DFT results

r2SCAN on HSE06 geometries gives a lanthanum atom occupying a zirconium lattice site neighboring a tungsten atom occupying a hafnium lattice site in HfO4Zr (Pc) (polar orthorhombic phase, Hf and Zr in alternate (001) planes, charge -1, spin 1, about C1 symmetry, nucleus: Zr with 7 O at 2.04 to 2.25 Å, 3.43 Å from the atom with the most spin) (remark: not checked against measurements; the sign means little, as η is near 1) a CQ(⁹¹Zr) of 14.9 MHz.
HSE06 predicts that N on O's site next to Sr on Zr's site in monoclinic ZrO2 (P21/c) (charge +2, spin 1/2, on the O site with 3 Zr at a mean 2.09 Å, about C1 symmetry, nucleus: Zr with 7 O at 2.01 to 2.35 Å, 3.15 Å from the atom with the most spin) has a CQ(⁹¹Zr) of -38.5 MHz, an EFG asymmetry parameter η of 0.49, a site spin magnetisation (Voronoi-cell integration) of 0.009 electrons, a site-projected net spin of s character (PAW sphere) of 0.002 electrons, a p contribution to the site's PAW-sphere spin magnetisation of 0.001 electrons and an atomic d spin population ρd (PAW sphere) of 0.005 electrons.
r2SCAN on HSE06 geometries predicts that a gallium atom occupying an aluminum lattice site neighboring a zirconium atom occupying an aluminum lattice site in AlN (charge 0, spin 1/2, about Cs symmetry, nucleus: Zr with 5 N at 2.06 to 2.72 Å, part of the defect and with the most spin) (remark: not checked against measurements) has a CQ(⁹¹Zr) of -20.9 MHz.
HSE06 predicts that an yttrium atom occupying a zirconium lattice site in zircon (O4SiZr) (charge 0, spin 1/2, about C1 symmetry, nucleus: Zr with 8 O at 2.06 to 2.31 Å, 2.13 Å from the atom with the most spin) (remark: the defect's images may have set the spin's place) has a CQ(⁹¹Zr) of -21.6 MHz, an EFG asymmetry parameter η of 0.61, a site spin magnetisation (Voronoi-cell integration) of -0.014 electrons, a site-projected net spin of s character (PAW sphere) of -0.003 electrons, a p contribution to the site's PAW-sphere spin magnetisation of -0.001 electrons and an atomic d spin population ρd (PAW sphere) of -0.010 electrons.